{"compound": "BaMgSi", "space_group": "P4/nmm", "system": "neutral vacancy on the Mg sublattice, Mg-rich regime", "method": "DFT (r2SCAN)", "E_form [eV]": 2.1}
{"compound": "Ca2Co12P7", "space_group": "P-6", "system": "neutral vacancy on the Co sublattice, Wyckoff position 3j (0.09, 0.39, 0), Co-rich limit", "method": "DFT (r2SCAN)", "E_form [eV]": 0.9}
{"compound": "BaAg2", "space_group": "P6/mmm", "system": "neutral Ba vacancy, Ba-rich", "method": "DFT (r2SCAN)", "E_form [eV]": 2.8}
{"compound": "B6Sb", "space_group": "R-3m", "system": "neutral B vacancy, site 18h at 0.14 0.86 0.53, B-rich", "method": "DFT (r2SCAN)", "E_form [eV]": 4.0}
{"compound": "Pb4(CO3)Cl6·H2O", "space_group": "P21/m", "system": "neutral vacancy on the H sublattice, H-rich regime", "method": "r²SCAN+rVV10", "E_form [eV]": 3.0}
{"compound": "Ca5Au3", "space_group": "I4/mcm", "system": "neutral vacancy on the Ca sublattice, Wyckoff 4c, x = 0, y = 0, z = 0, calcium-rich", "method": "DFT (r2SCAN)", "E_form [eV]": 1.1}
{"compound": "orthorhombic Mo2C", "system": "neutral vacancy on the C sublattice, C-rich regime", "method": "DFT (r2SCAN)", "E_form [eV]": 1.0}
{"compound": "Zn4InGaO7", "space_group": "P63/mmc", "system": "neutral vacancy on the In sublattice, In-rich regime", "method": "DFT (r2SCAN)", "E_form [eV]": 9.5}
{"compound": "Ba3In2P4", "space_group": "C2/c", "system": "neutral vacancy on the P sublattice, Wyckoff site 8f, x = 0.16, y = 0.09, z = 0.57, P-rich chemical potential", "method": "r²SCAN+rVV10", "E_form [eV]": 2.2}
{"compound": "Cr3GaN", "space_group": "P-4m2", "system": "neutral vacancy on the Cr sublattice, Wyckoff position 1a at (0, 0, 0), Cr-rich limit", "method": "DFT (r2SCAN)", "E_form [eV]": 0.7}
{"compound": "delta-BiB3O6", "system": "neutral vacancy on the O sublattice, Wyckoff position 4a at (0.21, 0.31, 0.54), O-rich limit", "method": "DFT (r2SCAN)", "E_form [eV]": 5.2}
{"compound": "LaNi2In", "space_group": "Pmma", "system": "neutral vacancy on the In sublattice, In-rich regime", "method": "DFT (r2SCAN)", "E_form [eV]": 1.8}
{"compound": "Sc2Rh5SiB2", "space_group": "P4/mbm", "system": "neutral vacancy on the Si sublattice, Si-rich regime", "method": "DFT (r2SCAN)", "E_form [eV]": 2.3}
{"compound": "La3Mn4Sn4", "space_group": "Immm", "system": "neutral vacancy on the La sublattice, Wyckoff position 4j (0.5, 0, 0.37), La-rich limit", "method": "DFT (r2SCAN)", "E_form [eV]": 3.0}
{"compound": "B2 NiAl", "system": "neutral vacancy on the Ni sublattice, Ni-rich regime", "method": "DFT (r2SCAN)", "E_form [eV]": 1.0}
{"compound": "CoBi3", "space_group": "P21/c", "system": "neutral Co vacancy, Co-rich", "method": "r²SCAN+rVV10", "E_form [eV]": -0.2}
{"compound": "ZrPdGe", "space_group": "Pnma", "system": "neutral vacancy on the Pd sublattice, Pd-rich regime", "method": "DFT (r2SCAN)", "E_form [eV]": 2.1}
{"compound": "Nb2CS MAX phase", "space_group": "P63/mmc", "system": "neutral vacancy on the C sublattice, C-rich regime", "method": "DFT (r2SCAN)", "E_form [eV]": 1.0}
{"compound": "ScRh3Si7", "space_group": "R-3c", "system": "neutral vacancy on the Rh sublattice, Rh-rich regime", "method": "DFT (r2SCAN)", "E_form [eV]": 4.1}
{"compound": "W2Se3S", "space_group": "P-6m2", "system": "neutral vacancy on the S sublattice, S-rich regime", "method": "r²SCAN+rVV10", "E_form [eV]": 3.7}
{"compound": "Mg6Cu16Si7", "space_group": "Fm-3m", "system": "neutral Mg vacancy, Mg-rich", "method": "DFT (r2SCAN)", "E_form [eV]": 1.5}
{"compound": "Ag2Cu(NO3)4", "space_group": "P-1", "system": "neutral N vacancy, site 2i at 0.09 0.34 0.78, N-rich", "method": "DFT (r2SCAN)", "E_form [eV]": 2.3}
{"compound": "Sc6WO12", "space_group": "R-3", "system": "neutral Sc vacancy, Sc-rich", "method": "DFT (r2SCAN)", "E_form [eV]": 13.1}
{"compound": "delafossite AgRhO2", "space_group": "R-3m", "system": "neutral vacancy on the O sublattice, O-rich regime", "method": "DFT (r2SCAN)", "E_form [eV]": 2.8}
{"compound": "La2SiO4Se", "space_group": "Pbcm", "system": "neutral O vacancy, site 8e at 0.23 0.58 0.03, O-rich", "method": "DFT (r2SCAN)", "E_form [eV]": 6.0}
{"compound": "ZnMo2O4", "space_group": "Fd-3m", "system": "neutral vacancy on the Mo sublattice, Mo-rich regime", "method": "r²SCAN+U", "E_form [eV]": 2.7}
{"compound": "Y3Mg3PdGa2", "space_group": "P-62m", "system": "neutral vacancy on the Ga sublattice, Ga-rich regime", "method": "DFT (r2SCAN)", "E_form [eV]": 2.2}
{"compound": "Mg2CdZnS4", "space_group": "I-42m", "system": "neutral Cd vacancy, Cd-rich", "method": "DFT (r2SCAN)", "E_form [eV]": 4.7}
{"compound": "La3CuO6", "space_group": "P2/m", "system": "neutral vacancy on the La sublattice, lanthanum-rich environment, lattice site 2n at (x, y, z) = (0.39, 0.5, 0.72)", "method": "DFT (r2SCAN)", "E_form [eV]": 11.6}
{"compound": "Y2O2(CN2)", "space_group": "P-3m1", "system": "neutral vacancy on the C sublattice, C-rich regime", "method": "DFT (r2SCAN)", "E_form [eV]": 3.6}
{"compound": "La3B2N5", "space_group": "P21/c", "system": "neutral vacancy on the N sublattice, 4e (0.05, 0.24, 0.88), N-rich environment", "method": "DFT (r2SCAN)", "E_form [eV]": 3.1}
{"compound": "W5Ge3", "space_group": "I4/mcm", "system": "neutral vacancy on the Ge sublattice, Wyckoff position 4a at (0, 0, 0.25), Ge-rich limit", "method": "DFT (r2SCAN)", "E_form [eV]": -0.1}